thermal ALD of RuAl on Al-terminated RuAl(100) from Ru3(CO)12, then Al(CH3)3, doses: 10 Pa for 2 s then 100 Pa for 10 s, with 5 s purges; a mean-field microkinetic model on RPBE//rev-vdW-DF2 (worse than guessing on published processes) (remark: this model missed its lab check; growth from the precursor alone may be false; the model has no sink for the precursor's carbon, so any that stays limits growth; no growth of RuAl, with solid C favoured; that may be false, as this functional puts deposition too far uphill; the co-reactant alone keeps depositing its own metal); net growth per cycle of aluminum at a deposition temperature of 400 °C 0.00 atoms/nm²; net growth per cycle of ruthenium at a deposition temperature of 400 °C 0.00 atoms/nm²
stepped H-covered Si(001)-(2×1) with SB steps of the rebonded type, reaction SiCl4(g) + H* → SiCl3* + HCl(g) (exchange with a surface group; the two bonds swap partners) at a surface Si atom that is rebonded to a step, 4.73 nm² cell; r²SCAN+rVV10; change in activation energy on including ZPE, with the adsorbed state as the initial state -0.08 eV; zero-point vibrational contribution to the energy of the activated complex, relative to the separated reactants -0.06 eV; zero-point correction to E_ads before reaction 0.01 eV; ZPE(separated products) − ZPE(separated reactants) -0.05 eV
Ga on In's site near the interface of amorphous HfO2 on amorphous In2O3, 3.1 Å into the amorphous In2O3 from interface 1; HISS (remark: one site in one model; shallow levels aren't counted); thermodynamically stable charge state with E_F at the valence band maximum of amorphous In2O3 2 e; most stable charge state when E_F lies at the CBM of a-In2O3 0.00 e
electron-induced dipolar dissociation of gaseous SbO2Cl into O⁻ and SbOCl⁺; r²SCAN-D4//ωB97X-D3(BJ) (remark: not checked against measurements); thermochemical threshold E_th(0 K) 10.73 eV
Si dangling bond with three O back bonds near the interface of SiO2 on 4H-SiC{0001} polar faces, 4.6 Å into the amorphous SiO2 from interface 1, the Si face, (0001), of 4H-SiC against SiO2, total charge 0, reaction: Si-H + HF → Si-F + H2; r2SCAN (remark: one path at one site in one model; not checked against measurements); activation barrier in the forward direction 1.58 eV; reverse activation energy 2.68 eV; ΔE = E_final − E_initial -1.10 eV
an As dangling bond (backed by one Al, one Ga and one In) near the interface of Al2O3 on As-terminated In0.5Ga0.5As(001), 1.1 Å into the In0.5Ga0.5As from interface 1, the upper As-terminated (001) face of In0.5Ga0.5As against Al2O3, total charge 0, reaction: among the atoms of As• + H2O, a step that breaks O-H and forms As-H; RPBE (remark: one path at one site in one model; may include a change elsewhere in the stack; not checked against measurements); initial-state energy relative to the isolated neutral dangling bond and gas-phase H2O 0.30 eV
gaseous Hf(OMe)4(NCMe), name: (acetonitrile)tetramethoxohafnium; ωB97X-D3(BJ); shortest Hf–O bond length (central atom to ligand) 1.937 Å; maximum Hf–O distance (central atom to ligand) 1.973 Å; Hf–N interatomic distance 2.478 Å; min ∠N-Hf-O 78 deg; largest N–Hf–O bond angle 177 deg; smallest O–Hf–O bond angle 99 deg
HBr(a) → Br(a) + H(a) dissociation step on the Mo(110) facet; rev-vdW-DF2 (remark: the saddle is mainly another motion than the bond's breaking); Br-H separation at the saddle point for the dissociating bond 1.47 Å; magnitude of the imaginary vibrational wavenumber at the saddle point, slab kept rigid 225 cm^-1; Q_ads^TS (Bader, net) -0.02 e; ΔZPE‡ (forward) -0.02 eV
SiC (F-43m), interstitial H at the intrinsic stacking fault on (111), charge +1, relative to its lowest site in the bulk on the polar fault's lower-energy side; HSE06 on r²SCAN geometries (VASP) (remark: not checked against measurements; uncertain by about 0.01 eV from the potential step across the fault); E_site (2.1 Å from the fault midplane toward the cation face, neighbors: 1 C) 0.032 eV; E_site (4.0 Å from the fault midplane toward the cation face, neighbors: 1 C) -0.018 eV
single Zr atom on free-standing graphene with a six-atom vacancy (one ring removed) whose 6 edge atoms are each terminated by one F, at the transition state for passing through; r²SCAN+rVV10; vertical distance from the sheet midplane 1.91 Å; Bader charge of Zr 1.45 e; nearest-neighbor Zr–C distance 2.08 Å; nearest-neighbor Zr–F distance 2.09 Å; E_def of the sheet 2.29 eV
AlN(0001), with NH2 on three in four of the top Al atoms and NH3 on the rest, reaction N-H* + MoO2Cl2 → N-MoOCl2(OH)*, 1.00 nm² cell, gas at 10 Pa; transition-state theory on HSE06-D3(BJ)//r²SCAN+rVV10 (remark: r2SCAN+rVV10 missed its lab check on sticking probabilities; a higher saddle may lie on the way; includes a surface proton's move; other bonds change too; the polar slab has an unscreened field; with estimated vibrations); lg(k/s⁻¹) for the reaction starting from the adsorbed state, 250 °C 8.8
Al3Sc (Pm-3m), interstitial S; RPBE + defect scattering theory (remark: not checked against measurements; a host atom left its site as it relaxed); specific residual resistivity (dilute limit) 24.1 μΩ cm per at.%
rupture of the Si–O linkage of Si(OSiH3)(OH)2-OSiH3 (a molecular model of SiO2) on attack by HF together with HCl in water, 3 further explicit waters, etchant at 1 mol/L, its parts already together, associative path; B3LYP-D4/C-PCM (remark: this method missed its lab check); ΔG(lower → upper point) at T = 25 °C using the barrier-determining pair from ωB97M-V 67.0 kJ mol⁻¹
Ge diffusion along the Σ5 (310)[001] symmetric tilt grain boundary in fcc Au; RPBE (remark: the same calculation in r2SCAN missed its lab check; may depend on the cell's width); Ge interstitial(cy) migration barrier along [001] 0.35 eV; Ge interstitial(cy) migration barrier along [1-30] 0.52 eV
gas-phase reaction Ti(N(CH3)2)4 → Ti(CH3NCH2)(N(CH3)2)2 + HN(CH3)2; PBE0-D3(BJ) (remark: not checked against measurements); heat of reaction, ΔH, at 298 K 203.8 kJ mol⁻¹; entropy change of the reaction at 298 K and 1 bar 173 J/(mol K)
low-density a-InGaZnO4 model with ρ = 5.53 g·cm⁻³, O atom (bonded to 1 In, 1 Ga and 1 Zn; to 1 In, 1 Ga and 2 Zn without the defect; 1.81 Å from the defect) at interstitial H (charge -1; as a hydroxyl; nearest metals Zn at 2.3 Å, In at 2.6 Å, Zn at 2.9 Å, In at 2.9 Å and Ga at 2.9 Å); HSE06 on r²SCAN geometries (remark: such values missed their lab check; a learned potential made the glass; metals trap two of the electrons, and in HSE06 such forms are almost never as stable as charge +1); ¹⁷O NMR quadrupolar coupling parameter C_Q -4.01 MHz